First-principles data

Sn<sub>3</sub>HfO<sub>8</sub> in C222
functional: mBJ
mean electron mass: 0.42 m_e